Simulation summary

## C (Fd-3m), Mn on C's site, charge +1, spin 1, about C3v symmetry, nucleus: C with 4 C at 1.54 to 1.55 Å, 2.97 Å from the atom with the most spin, mean of 12 alike
DD-PBE0 on HSE06 geometries results
¹³C Fermi contact term a: -0.97 MHz
anisotropic ¹³C HFC A_aniso (A∥ = A_iso + 2A_aniso): 0.85 MHz
Voronoi atomic spin population ρ: -0.002 electrons

## 4H-SiC (P63mc), Be on Si's site next to interstitial O, 4H polytype, charge -1, spin 1/2, on the quasi-cubic site of Si, about Cs symmetry, nucleus: C with 4 Si at 1.85 to 1.90 Å, 2.82 Å from the atom with the most spin, mean of 2 alike
DD-PBE0 on HSE06 geometries results
¹³C Fermi contact term a: 11.2 MHz
anisotropic ¹³C HFC A_aniso (A∥ = A_iso + 2A_aniso): 2.52 MHz
Voronoi atomic spin population ρ: 0.021 electrons